{"compound": "a single Sn adatom at an A step (with a square microfacet) of Ru(0001)", "method": "DFT (PBEsol)", "remark": "the same calculation in r2SCAN+rVV10 missed its lab check on metal adatoms", "atomic adsorption energy at the ascending step edge, relative to the free atom (negative if bound) [eV]": -5.875}
{"compound": "a single Pt adatom at an A step (with a square microfacet) of Ag(111)", "method": "r2SCAN+rVV10", "remark": "this method missed its lab check on metal adatoms; the adatom is metastable, as it's lower once it enters or rearranges the surface", "atomic adsorption energy at the ascending step edge, relative to the free atom (negative if bound) [eV]": -5.178}
{"compound": "one Bi adatom at the A step of Re(0001), the step with a square microfacet", "method": "DFT (PBEsol)", "remark": "the same calculation in r2SCAN+rVV10 missed its lab check on metal adatoms", "atomic adsorption energy at the ascending step edge, relative to the free atom (negative if bound) [eV]": -5.291}
{"compound": "a single Ni adatom at a B step (with a triangular microfacet) of Pt(111)", "method": "r2SCAN+rVV10", "remark": "this method missed its lab check on metal adatoms; the slab's magnetism may be an artefact", "atomic adsorption energy at the ascending step edge, relative to the free atom (negative if bound) [eV]": -4.723}
{"compound": "one Ir adatom at the A step of Hf(0001), the step with a square microfacet", "method": "RPBE", "remark": "the same calculation in r2SCAN+rVV10 missed its lab check on metal adatoms; the program warned about an electronic state; the slab's magnetism may be an artefact", "atomic adsorption energy at the ascending step edge, relative to the free atom (negative if bound) [eV]": -8.437}
{"compound": "a single Mo adatom at a B step (with a triangular microfacet) of Os(0001)", "method": "DFT (PBEsol)", "remark": "the same calculation in r2SCAN+rVV10 missed its lab check on metal adatoms", "atomic adsorption energy at the ascending step edge, relative to the free atom (negative if bound) [eV]": -6.768}
{"compound": "a single Cu adatom at a B step (with a triangular microfacet) of Ti(0001)", "method": "RPBE", "remark": "the same calculation in r2SCAN+rVV10 missed its lab check on metal adatoms", "atomic adsorption energy at the ascending step edge, relative to the free atom (negative if bound) [eV]": -3.368}
{"compound": "a single Nb adatom at a close-packed step of Al(100)", "method": "RPBE", "remark": "the same calculation in r2SCAN+rVV10 missed its lab check on metal adatoms; the adatom is metastable, as it's lower once it enters or rearranges the surface; functionals disagree on its spin", "atomic adsorption energy at the ascending step edge, relative to the free atom (negative if bound) [eV]": -4.689}
{"compound": "a single Ta adatom at an A step (with a square microfacet) of Ni(111)", "method": "r2SCAN+rVV10", "remark": "this method missed its lab check on metal adatoms; the adatom is metastable, as it's lower once it enters or rearranges the surface", "atomic adsorption energy at the ascending step edge, relative to the free atom (negative if bound) [eV]": -7.733}
{"compound": "a single Rh adatom at a close-packed step of V(110)", "method": "DFT (PBEsol)", "remark": "the same calculation in r2SCAN+rVV10 missed its lab check on metal adatoms; the adatom is metastable, as it's lower once it enters or rearranges the surface", "atomic adsorption energy at the ascending step edge, relative to the free atom (negative if bound) [eV]": -7.808}
{"compound": "a single Cr adatom at a B step (with a triangular microfacet) of Ir(111)", "method": "DFT (PBEsol)", "remark": "the same calculation in r2SCAN+rVV10 missed its lab check on metal adatoms", "atomic adsorption energy at the ascending step edge, relative to the free atom (negative if bound) [eV]": -4.663}
{"compound": "one adsorbed tantalum atom at a step with a triangular microfacet (B type) on the (111) surface of rhodium", "method": "r2SCAN+rVV10", "remark": "this method missed its lab check on metal adatoms; the adatom is metastable, as it's lower once it enters or rearranges the surface; the slab's magnetism may be an artefact", "atomic adsorption energy at the ascending step edge, relative to the free atom (negative if bound) [eV]": -9.117}
{"compound": "single Fe adatom at a densely packed step edge of Mo(110)", "method": "DFT (PBEsol)", "remark": "the same calculation in r2SCAN+rVV10 missed its lab check on metal adatoms", "atomic adsorption energy at the ascending step edge, relative to the free atom (negative if bound) [eV]": -5.402}
{"compound": "one Mg adatom at the A step of Zn(0001), the step with a square microfacet", "method": "DFT (PBEsol)", "remark": "the same calculation in r2SCAN+rVV10 missed its lab check on metal adatoms", "atomic adsorption energy at the ascending step edge, relative to the free atom (negative if bound) [eV]": -1.707}
{"compound": "single W adatom at a densely packed step edge of Au(100)", "method": "r2SCAN+rVV10", "remark": "this method missed its lab check on metal adatoms; the adatom is metastable, as it's lower once it enters or rearranges the surface", "atomic adsorption energy at the ascending step edge, relative to the free atom (negative if bound) [eV]": -4.357}
{"compound": "single Nb adatom at a densely packed step edge of W(110)", "method": "DFT (PBEsol)", "remark": "the same calculation in r2SCAN+rVV10 missed its lab check on metal adatoms", "atomic adsorption energy at the ascending step edge, relative to the free atom (negative if bound) [eV]": -7.988}